orthorhombic CaSn2S4 (Ama2) was studied in HSE06, where its energy of formation equals -0.92 eV per atom.

Zn substituting for Ga in CuHg2GaSe4 (I-4) (1 in 5) was studied in PBEsol, where its substitution energy equals 0.39 eV.